DFT results

AlCoCu (110) surface (space group I4mm, tetragonal), t_film = 8.0 Å; WC; calculated E_gap: 0.00 eV
K2Au3 (space group Immm), (100) surface, 9.7 Å film; r2SCAN meta-GGA (remark: doubtful: it includes the strain energy of another functional's geometry); surface energy: 0.41 J/m2